| Formula | Space group | Case | Method | Remark | Valence band maximum below the vacuum level [eV] | observed |
|---|---|---|---|---|---|---|
| KLuF4 | R-3m | (11-20) surface, 7.7 Å film | PBEsol | doubtful | 7.1 | - |
| As1 Ga3 P2(11-20) surface | P3m1, no. 156 | 3.9 Å film | LDA | - | 5.7 | - |
| scheelite-type yttrium vanadate(001) surface | I4<sub>1</sub>/a, no. 88 | 11.3 Å film | revPBE | - | 7.0 | - |
| In5P3Sb2 | Imm2 | (100) surface, 6.5 Å film | r2SCAN | - | 5.2 | - |
| zinc-blende beryllium sulphide(110) surface | F-43m, no. 216 | 20.7 Å film | WC | - | 6.4 | - |
| 2H-tin(IV) sulfide | - | nanosheet, 4 layers | PBE+D3(BJ) | - | 6.6 | SnS2 (P-3m1): ionisation energy = 6.44 eV (single crystal, 300 K, slight surface contamination, possible band bending, XPS) |
| Ag1 Na1 O2(100) surface | C2/m, no. 12 | 8.4 Å film | PBEsol | - | 5.5 | - |
| In3GaSe4 | Pm | sheet, 2 layers | LDA | doubtful | 5.9 | - |
| As1 In2 P1(100) surface | Pmn2<sub>1</sub>, no. 31 | 4.3 Å film | PBE | - | 5.3 | - |
| β-gallium(II) telluride | - | nanosheet, 3 layers | PBE+D3(BJ) | - | 4.7 | GaTe (C2/m): ionisation energy = 4.95 eV |
| Al2 In1 Sb3(100) surface | Imm2, no. 44 | 4.4 Å film | PBEsol+D3(BJ) | - | 4.9 | - |
| As2 Ni1 Te2 Zn1(100) surface | Pmn2<sub>1</sub>, no. 31 | 4.3 Å film | r2SCAN | - | 5.1 | - |